First-principles data

amorphous InGaZnO₄ cooled from the melt at 3 K/ps, O atom (of a hydroxyl; neighbours In at 2.14 Å (which has 5 O), In at 2.25 Å (5 O); H at 0.979 Å; 0.98 Å from the defect) at interstitial H (charge +1; as a hydroxyl; nearest metals In at 2.6 Å, In at 2.6 Å, In at 2.6 Å, Zn at 2.7 Å and Zn at 3.0 Å)
functional: r2SCAN ΔSCF
remark: a learned potential made the glass; without the cell's charged background, about 0.2 eV higher per unit of positive charge
O 1s BE shift vs. mean O BE of the defect-free film: 0.96 eV

Si nitride Si-N bond cleavage by H₂PO₄⁻ (Si(NH₂)₂(OH)-N(SiH₃)₂ cluster, aqueous phase), 3 further explicit waters, etchant at 1 mol/L, associative path
functional: ωB97M-V/C-PCM//B3LYP-D4
remark: this method missed its lab check; the change with temperature is unreliable; ωB97M-V's Si-N barriers are far below those from measured etch rates
log10 of the per-bond transition state theory rate in s⁻¹ at 80 °C in 1 M etchant: 3.6
log10 of the per-bond transition state theory rate in s⁻¹ at 160 °C in 1 M etchant: 3.3

cubic Sc₂O₃ (space group Ia3̄), silver dopant on a scandium site (Ag_Sc), on the 8a site with 6 O neighbours at a mean 2.12 Å
functional: DD-RSH-CAM
FWHM at room temperature of the luminescence from electron capture by a centre of charge -1: 0.76 eV

aqueous etch step in which OH⁻ breaks the Si-N bond of Si(NH₂)₂-NH in silicon nitride modeled as the ring cluster Si(NH₂)₂NH(SiH₂NH)₃, 3 further explicit waters, etchant at 1 mol/L, associative path
functional: r2SCAN-D4/SMD//B3LYP-D4
remark: this method missed its lab check
G_rel of the reactant complex (RC) at 25 °C, with the infinitely separated reactants set to zero: 23.7 kJ/mol
first transition-state free energy referenced to the reactants at infinite separation (silicon–oxygen bond formation, 25 °C): 58.8 kJ/mol
Gibbs free energy of the intermediate (adduct) relative to the separated reactants at 25 °C: 26.9 kJ/mol
free energy of the second transition state (Si–N bond breaking and hydrogen transfer) with respect to the isolated reactants at 25 °C: 62.7 kJ/mol
Gibbs free energy change from the separated reactants to the product complex at 25 °C: -30.6 kJ/mol

interstitial O in a non-crystalline In-Ga-Zn mixed oxide (In:Ga:Zn = 3:2:1 by moles of metal), at a site where it rests at charge 0 as a peroxide ion, with O bonded to Ga at 1.89 Å, Ga at 2.06 Å, and O bonded to Ga at 2.08 Å, In at 2.15 Å, In at 2.34 Å
functional: DD-PBE0
remark: a learned potential made the glass; not checked against measurements, and a related check on crystals missed; one site in one model
E_CBM - E(-2/0): 1.27 eV
E(-2/0) - E_VBM: 2.12 eV

amorphous In-Ga-Zn oxide (In:Ga:Zn = 1:2:1), O atom (bonded to 1 In, 1 Ga and 1 Zn; 2.74 Å from the defect) at an O vacancy holding two H (charge 0; as two H on metals; the missing O was bonded to 2 Ga and 1 Zn; nearest metals Zn at 1.7 Å, Ga at 1.9 Å, Ga at 2.1 Å, Ga at 3.1 Å and Zn at 3.3 Å)
functional: DFT-r2SCAN
remark: not checked against measurements; a learned potential made the glass; with the core hole its sign may differ
O 1s XPS binding energy shift (initial-state approximation) referenced to the mean of all O sites in the defect-free film: 0.45 eV
initial-state oxygen 1s core-electron binding energy minus that of the same atom without the defect: 0.09 eV

hydroxylated rutile SnO₂(110) at terminal and bridging OH coverages of 4.7 and 4.7 per nm², reaction O-SnBr3* + H2O → O-SnBr2(OH)* + HBr (co-reactant's ligand exchange; following O-H* + SnBr4 → O-SnBr3* + HBr; the grafted Sn is bonded to one O and one OH of the surface), 1.29 nm² cell
functional: ωB97M-V//r2SCAN+rVV10
remark: not checked against measurements; sensitive to the slab's thickness
adsorption energy before reaction (negative if bound): -0.60 eV
reaction energy ΔE, separated reactants → separated products: 0.49 eV
E_rxn with the gaseous product still adsorbed, relative to the separated reactants: 0.23 eV
desorption energy of the gaseous product: 0.26 eV

amorphous In-Ga-Zn oxide (In:Ga:Zn = 3:1:2), Ga atom (bonded to 4 O; 3.78 Å from the defect) at interstitial H (charge +1; as a hydroxyl; nearest metals Zn at 2.4 Å, Zn at 2.5 Å, Zn at 2.7 Å, Zn at 2.8 Å and Ga at 3.1 Å)
functional: DFT-r2SCAN
remark: not checked against measurements; a learned potential made the glass; without the cell's charged background, about 0.2 eV higher per unit of positive charge; with the core hole its sign may differ
Ga 1s XPS binding energy shift (initial-state approximation) referenced to the mean of all Ga sites in the defect-free film: 0.00 eV
initial-state gallium 1s core-electron binding energy minus that of the same atom without the defect: 0.01 eV

non-crystalline In-Zn oxide of metal composition In:Zn = 1:3, O atom (bonded to 3 In and 1 Zn; 3.44 Å from the defect) at an O vacancy with one H 3.4 Å away (charge -1; as H on metal; the missing O was bonded to 3 In and 1 Zn; the metals nearest to the vacant site are In at 1.7 Å, Zn at 2.0 Å, Zn at 2.2 Å, Zn at 2.7 Å and Zn at 3.0 Å)
functional: LAK on r2SCAN geometries
remark: such values missed their lab check; a learned potential made the glass; it may ionize in a larger cell; metals trap two of the electrons, and in HSE06 such forms are almost never as stable as charge +1
¹⁷O quadrupole coupling C_Q (eQV_zz/h): -1.79 MHz

alpha-Al₂O₃, interstitial silver atom (Agᵢ), charge +2, spin 1/2, about Ci symmetry, nucleus: Al with 6 O at 1.80 to 2.10 Å, 2.87 Å from the atom with the most spin, mean of 2 alike
functional: DFT-HSE06
remark: the isotropic part lacks core polarization
aluminum-27 A-tensor principal value closest to zero: -3.02 MHz
²⁷Al principal hyperfine constant A_ii (middle in magnitude): -4.10 MHz
largest-magnitude principal value of the ²⁷Al hyperfine tensor: -4.65 MHz

non-crystalline In-Zn oxide of metal composition In:Zn = 5:1, In atom (bonded to 7 O; 3.60 Å from the defect) at an O vacancy (charge 0; the missing O was bonded to 1 In and 2 Zn; nearest metals Zn at 1.6 Å, Zn at 1.6 Å, In at 1.8 Å, In at 3.1 Å and In at 3.6 Å)
functional: DFT-r2SCAN
remark: not checked against measurements; a learned potential made the glass; with the core hole its sign may differ
In 1s XPS binding energy shift (initial-state approximation) referenced to the mean of all In sites in the defect-free film: 0.23 eV
initial-state indium 1s core-electron binding energy minus that of the same atom without the defect: -0.02 eV

reaction Al(N(CH3)2)3* + Ni(tmeda)Cl2* → Al(N(CH3)2)3Cl* + Ni(tmeda)Cl* on Al-terminated NiAl(100), tmeda: tetramethylethylenediamine
functional: harmonic transition-state theory on rev-vdW-DF2
remark: this method missed its lab check on barriers; a much lower path may exist
log10 k_fwd (s⁻¹ per site, unit coverages) at 200 °C: -9.5
log10 k_fwd (s⁻¹ per site, unit coverages) at 300 °C: -5.3
log10 k_fwd (s⁻¹ per site, unit coverages) at 400 °C: -2.4
log10 k_b (s⁻¹ per site, unit coverages) at 300 °C: -3.7

freestanding (001)-oriented Hf₀.₅Zr₀.₅O₂ thin film 6 cation layers thick, cut from the ferroelectric orthorhombic Pca2_1 phase, polar axis c, Hf and Zr in alternate planes, at +1.5% biaxial strain, bare, faces named by its polarization as cut
functional: r2SCAN+rVV10
remark: not checked against measurements; the film left that phase as it relaxed, and what it became depends on the search
excess normal force per unit width per face along the 5.11 Å cell edge (positive in tension): -0.52 N/m
half the slab's total excess 2D stress perpendicular to the 5.11 Å lattice vector (tensile positive): 3.40 N/m
unsigned excess shear stress τ per film face along the cell's 5.11 Å side: 5.30 N/m

gas-phase protolysis Rh(EtCp)(chd) + N2H4 → Rh(NH2NH)(chd) + EtCpH, EtCpH: 1-ethylcyclopentadiene, chd: 1,3-cyclohexadiene
functional: ωB97M-V//ωB97X-D3(BJ)
remark: this method missed its lab check on transition metals' reaction enthalpies
enthalpy change from reactants to products at 298 K: 150.4 kJ/mol
Δ_rG(100 °C, 1 bar): 140.6 kJ/mol
Δ_rG(200 °C, 1 bar): 137.7 kJ/mol
Δ_rG(300 °C, 1 bar): 134.7 kJ/mol
Δ_rG(400 °C, 1 bar): 131.6 kJ/mol

gaseous SiF3(dmae), name: (2-dimethylaminoethoxy)trifluorosilane
functional: binary-encounter-Bethe (BEB) theory on G0W0 levels//ωB97X-D3(BJ)
remark: this method missed its lab check
peak electron-impact TICS: 19.9 Å²

Al₇BN₈ (space group Cm), rhenium dopant on a boron site (Re_B), an ordered alloy, in the growth that favours it most, with chemical potentials relative to the elements of 0 eV for Re and -1.72 eV for B
functional: r2SCAN with HSE06 band edges
remark: the host itself is unstable; the chemical potentials are unsure; not checked against measurements
defect formation energy at mid-gap: 1.82 eV